First-principles data

formula; symmetry; case; method; result
triclinic Ce₄Pu₃O₁₂; P-1; -; hybrid DFT (HSE06); calculated smallest direct band-gap energy E_g,dir 0.60 eV
orthorhombic LiPbBrCl₂; Cmcm; -; r2SCAN+rVV10; heat of formation -1.56 eV/atom
orthorhombic CsLi₂TaSe₄; Ama2; -; r2SCAN+rVV10; "Ta NQCC (absolute value) 565 MHz; highest Ta NQR frequency 116 MHz"
hexagonal La₃BeSbS₇; P6₃; recoil-free γ-ray resonance absorption by antimony-121; DFT (r2SCAN); "Sb isomer shift relative to InSb -6.57 mm/s; eQV_zz(Sb) 4.89 mm/s; electric field gradient V_zz at Sb -11.2 ×10²¹ V/m²; antimony electric field gradient (EFG) asymmetry parameter 0.00"